Formula; Symmetry; Functional; Remark; Heat of formation [eV/atom]
Zr6RuInSi; P-6, No. 174; hybrid DFT (HSE06); -; -0.51
Hf2TiSi2; P4/mbm, No. 127; PET-OMat-S (machine-learned potential); -; -0.80
YRh2Zn4; P42/mnm; SOGGA; doubtful: it includes the strain energy of another functional's geometry; -0.41
Zn3Ru2OsF18; P3; DFT (PBEsol); -; -1.84
Mg2HgZnSe4; I-4, No. 82; PET-OMat-S (machine-learned potential); -; -0.84
CoPdNi; P3m1; DFT (PBEsol); -; 0.08
Fe3Pt5Co2; P2/m, No. 10; DFT (r2SCAN); -; -0.30
Ba2SrCa; P4mm, No. 99; r2SCAN+D3(BJ)-ATM+SOC; doubtful: it includes the strain energy of another functional's geometry; 0.02
Ba4Li3AgHf2S10; P1, No. 1; DFT (PBEsol); -; -1.70
Y2Pt2In; P4/mbm; DFT (r2SCAN); -; -1.21
MgSc2B6; P6/mmm, No. 191; DFT (r2SCAN); -; -0.67
SrPtO3; R-3; BLYP; doubtful: it includes the strain energy of another functional's geometry; -1.55
BaPd2Au; R-3m, No. 166; PET-OMAD-S (machine-learned potential); -; -0.45
Ba4Sb3As; P1, No. 1; rMS-RPBEl; doubtful: it includes the strain energy of another functional's geometry; -1.00
Al3InN4; Pm-3m; SevenNet-0 (machine-learned potential); -; -0.60
Ti3Mo2Al; P4/mmm, No. 123; SCAN+rVV10; doubtful: it includes the strain energy of another functional's geometry; -0.26